CsNaSe (P4/nmm) by G0W0@r²SCAN -> calculated difference between the direct and fundamental G0W0 band gaps without excitonic effects 0.11 eV
TiP2O7 (titanium pyrophosphate) (Pa-3) by G0W0@r²SCAN -> calculated difference between the direct and fundamental G0W0 band gaps without excitonic effects 0.03 eV
α-ZrNCl (Pmmn) by G0W0@r²SCAN -> calculated difference between the direct and fundamental G0W0 band gaps without excitonic effects 0.00 eV
H4Na3Rh (I4/mmm) by G0W0@r²SCAN -> calculated difference between the direct and fundamental G0W0 band gaps without excitonic effects 0.02 eV
Cl3KTc (C2/c) by G0W0@r²SCAN -> calculated difference between the direct and fundamental G0W0 band gaps without excitonic effects 0.00 eV
LiBePO4 (lithium beryllium phosphate) (I-4) by G0W0@r²SCAN -> calculated difference between the direct and fundamental G0W0 band gaps without excitonic effects 0.50 eV
H2SiO2 (R-3m) by G0W0@r²SCAN -> calculated difference between the direct and fundamental G0W0 band gaps without excitonic effects 0.04 eV
BaClNSr (R-3m) by G0W0@r²SCAN -> calculated difference between the direct and fundamental G0W0 band gaps without excitonic effects 0.00 eV
perovskite cesium calcium fluoride by G0W0@r²SCAN -> calculated difference between the direct and fundamental G0W0 band gaps without excitonic effects 0.00 eV
Cs2HfO3 (Cmcm) by G0W0@r²SCAN -> calculated difference between the direct and fundamental G0W0 band gaps without excitonic effects 0.02 eV
SiHS (Fdd2) by G0W0@r²SCAN -> calculated difference between the direct and fundamental G0W0 band gaps without excitonic effects 0.07 eV
cubic cesium strontium chloride by G0W0@r²SCAN -> calculated difference between the direct and fundamental G0W0 band gaps without excitonic effects 0.19 eV
KCdCl3 (potassium cadmium trichloride) (Pnma) by G0W0@r²SCAN -> calculated difference between the direct and fundamental G0W0 band gaps without excitonic effects 0.24 eV
Cl4ORb2Se (Cmcm) by G0W0@r²SCAN -> calculated difference between the direct and fundamental G0W0 band gaps without excitonic effects 0.17 eV
Li4O6TiZr (C2) by G0W0@r²SCAN -> calculated difference between the direct and fundamental G0W0 band gaps without excitonic effects 0.00 eV
VO(PO4) (vanadyl phosphate) (C2) by G0W0@r²SCAN -> calculated difference between the direct and fundamental G0W0 band gaps without excitonic effects 0.15 eV
LaN5Y4 (R-3m) by G0W0@r²SCAN -> calculated difference between the direct and fundamental G0W0 band gaps without excitonic effects 0.34 eV